First-principles data

crystal  symmetry  system  functional  remark  result
MnFe2PtNi2  Pm  -  hybrid DFT (HSE06)  doubtful: it includes the strain energy of another functional's geometry  E_f -0.3 eV atom⁻¹
InGa3Se3S  Pm  sheet, 2 layers  r2SCAN+D4  -  calculated lowest direct bandgap 1.907 eV
TiTaC  P3m1  -  optB88-vdW  doubtful: it includes the strain energy of another functional's geometry  E_f -0.7 eV atom⁻¹
Pd4Ni5  I4/mmm  -  DFT (r2SCAN)  -  D(E) averaged from about 0.2 eV below to about 0.2 eV above EF 1.133 states/eV per atom; spin polarisation near the Fermi level -77.77 %; largest local spin magnetic moment μ_spin 0.956 Bohr magnetons
Cr2Se2ClI  Pmm2  sheet, 1 layer  hybrid DFT (HSE06)  doubtful: it includes the strain energy of another functional's geometry  E_f -1.0 eV atom⁻¹
Cd3Hg3S4Se2  P3m1  P substituting for Se (next to 4 Cd), 1 in 6  hybrid DFT (HSE06)  doubtful  cell spin magnetic moment 0.000 Bohr magnetons; largest local spin magnetic moment μ_spin 0.046 Bohr magnetons
MgZr3Ni8  Cm  neutral nickel-site vacancy (V_Ni) (site 4 of 4), 36-atom simulation cell  r2SCAN+rVV10  -  D(E) averaged from about 0.4 eV below to about 0.4 eV above EF 0.763 states/eV per atom
NbRhCo4  F-43m  neutral hydrogen interstitial (H_i), 24-atom host supercell, chemical potentials taken from the elemental phases  MS-B86bl  doubtful: it includes the strain energy of another functional's geometry  formation enthalpy 0.5 eV